Simulation summary

InGaZnO4 (P2/m), Mg on Zn's site next to interstitial O, Ga and Zn ordered in rows, charge +2, atom: O with 2 O at 1.46 to 1.51 Å, 1 In at 2.29 Å and 1 Mg at 2.39 Å, part of the defect
functional: HSE06 ΔSCF on r²SCAN geometries
remark: such values missed their lab check
O 1s core-level binding energy shift relative to the average over O sites in the perfect crystal: 5.74 eV

(0001) face of low quartz (α-SiO$_{2}$), terminated by geminal silanols at 9.7 per nm², surface Si atom (bonded to 4 O; 2.8 Å below the surface's top heavy atom; one of 7 alike)
functional: HSE06 ΔSCF on r²SCAN+rVV10 geometries
remark: its lab check passed, but had no case like this
Si 2p3/2 binding energy (referenced to the vacuum level, calibrated to one measured line): 108.78 eV
E$_{B}$(Si 2p3/2) − E$_{B}$(substrate Si 2p3/2): 0.04 eV